formula, space group, case, functional, remark, result
gas-phase reaction BH2(NH2) → BH + NH3, -, -, ωB97M(2)//PBE0-D3(BJ), not checked against measurements, ΔH_298K for the reaction 497.2 kJ/mol
Si–Ge bond cleavage in SiH(GeH3)2-GeH3 (a cluster model of SiGe) by OH⁻ in aqueous solution, -, "3 additional explicit water molecules, 1 M etchant, associative mechanism", ωB97M-V/C-PCM//B3LYP-D4, "this method missed its lab check; no saddle was found, so a constrained structure stands in for it", G(TS2) − G(separated reactants) for the Si–Ge bond-breaking step at 25 °C 33.8 kJ/mol
Ru, P63/mmc, "Ti on Ru's site at the prismatic ⟨a⟩ edge dislocation, Burgers vector 1/3⟨11-20⟩, line along [0001], glide plane (1-100), one defect per 8.5 Å of line", GGA-PBEsol, -, "d_NN(Ti) at the dislocation core 2.62 Å; Löwdin Q(Ti), core site 0.41 e; distance of the lowest-energy site from the dislocation core centre 1.6 Å; Voronoi excess volume of its most favourable core site before segregation 21.2 %"
the gas-phase reaction AlHI2 → AlI2 + H, -, -, a collision-limit estimate on r2SCAN-D4//PBE0-D3(BJ) with Lindemann falloff, not checked against measurements, decadic logarithm of the maximum rate coefficient in s⁻¹ at 300 °C in 100 Pa of N2 -16.0
"EtOH adsorbed on Si(110), with one H on each top Si atom", -, associative (non-dissociative) adsorption at 0.80 nm⁻², r2SCAN+rVV10, not checked against measurements, adsorption energy E_ads (negative = exothermic) -0.26 eV
the gas-phase ion-pair formation e⁻ + SnMe3(OAc) → SnMe2(OAc)⁺ + CH3⁻ + e⁻, -, -, r2SCAN-D4//ωB97X-D3(BJ), not checked against measurements, 0 K thermochemical threshold energy 8.72 eV
an isolated pair of neutral Na and W atoms, -, "lowest electronic state found, classical scattering by the repulsive part of the potential, Na striking W at rest, by laboratory energy", scalar-relativistic r2SCAN, not checked against measurements, nuclear stopping cross-section ε_n at an incident energy of 113 eV 80.8 eV Å²; nuclear stopping cross-section ε_n at an incident energy of 338 eV 141 eV Å²; nuclear stopping cross-section ε_n at an incident energy of 1125 eV 242 eV Å²; nuclear stopping cross-section ε_n at an incident energy of 3375 eV 365 eV Å²
pair of neutral Ru and Tl atoms in vacuum, -, "zero of energy at infinitely separated atoms, lowest electronic state obtained", scalar-relativistic CCSD(T), "not checked against measurements; lacks spin-orbit coupling, which matters here", pair potential V(r) at r = 2.2 Å -0.242 eV
hydrolysis of the Ga–P bond in the GaP cluster model Ga(OH)2(H2O)-PH2 by H2O in aqueous solution, -, "hydrolysis pathway, in pure water, 3 extra water molecules treated explicitly", B3LYP-D4/C-PCM, "this method missed its lab check; the metal has fewer neighbors than in many solids, so may react far more easily than its film; the metal may hold too few waters; ωB97M-V's barriers on metals are below measured ones", free-energy increase ΔG at 25 °C between the two states identified by ωB97M-V as setting the barrier 60.6 kJ/mol
(31-40)-oriented 180° domain wall in BeO with the wurtzite structure, -, "IDB* structure, kink-kink separation 3.5 cells, kink-mediated wall motion using the existing kinks, ε_biax = -4% (⊥ polar axis)", LDA on r2SCAN+rVV10 geometries, not checked against measurements, domain-wall energy 332.6 mJ/m²; domain-wall motion barrier per unit wall area 199.7 mJ/m²
gas-phase addition of SiH2Cl2 to MoO2F2 to form MoO(SiH2ClO)ClF2, -, -, ωB97X-D3(BJ), -, "q(Mo) (Hirshfeld, reactant 1) 1.10 e; second reactant's reacting Si–Cl bond length 2.04 Å; second-reactant Mayer bond order for the Si–Cl bond that undergoes reaction 1.18; Si Hirshfeld charge (reactant 2) 0.35 e"
"Al-doped antipolar o-Hf0.5Zr0.5O2 (Pbca), Al on 6.25% of cation sites, 1.56% compensating and 1.56% uncompensated V_O as fractions of O sites", -, "fully relaxed, single Hf15Zr15Al2O62 SQS", DFT-LDA, not checked against measurements, relative energy with respect to the ferroelectric Pca2_1 phase 6.8 meV per formula unit